Calculations on scission of surface-bound CCCHCHCC into surface-bound CCHCHCC and a carbon adatom on Rh(100) with harmonic transition-state theory on RPBE//rev-vdW-DF2 yield a log10(k_f/s⁻¹) at 200 °C of 1.1, a log10(k_f/s⁻¹) at 300 °C of 3.3, a log10(k_f/s⁻¹) at 400 °C of 4.9 and a log10 of the reverse rate constant in s⁻¹ at 300 °C, per site at unit coverages of -0.1.
Calculations on the (CH3)3CN-elimination step of adsorbed Mo((CH3)3CN)2(N(CH3)2)2 on Mo(110) at an Si areal density of 11.4 nm⁻², yielding Mo((CH3)3CN)(N(CH3)2)2* and (CH3)3CN* (1.75 nm² surface supercell) with harmonic transition-state theory on optB88-vdW//rev-vdW-DF2 (remark: the same calculation in rev-vdW-DF2 missed its lab check on clean surfaces' barriers; the surface itself rearranges; may be too fast, as any rise to the separated fragments isn't counted) yield a log10(k_f/s⁻¹) at 200 °C of 4.0, a log10(k_f/s⁻¹) at 300 °C of 5.6, a log10(k_f/s⁻¹) at 400 °C of 6.8 and a log10 of the reactive sticking probability at 300 °C of 0.0.
With harmonic transition-state theory on rev-vdW-DF2, we obtain for scission of surface-bound Ru(PF3)4 into surface-bound Ru(PF3)3 and PF3 on the Al/Ru termination of RuAl(110) (remark: this method missed its lab check on barriers) a log10(k_f/s⁻¹) at 200 °C of 8.0, a log10(k_f/s⁻¹) at 300 °C of 8.8, a log10(k_f/s⁻¹) at 400 °C of 9.5 and a log10 of the reverse rate constant in s⁻¹ at 300 °C, per site at unit coverages of 0.2.
Calculations on the reaction Ir(acac)(CO)2* → Ir(CH3C(O)CC(CH3)O)(CO)2* + H* on Ir(211) precovered with 7.7 NH per nm² (1.82 nm² cell, acac: acetylacetonate) with harmonic transition-state theory on optB88-vdW//rev-vdW-DF2 (remark: the same calculation in rev-vdW-DF2 missed its lab check on clean surfaces' barriers; it may split as it lands; the barrier may be far too high, as the path may not begin at the reactant's lowest pose; may be too fast, as any rise to the separated fragments isn't counted) yield a log10(k_f/s⁻¹) at 200 °C of 7.2, a log10(k_f/s⁻¹) at 300 °C of 8.5 and a log10(k_f/s⁻¹) at 400 °C of 9.3.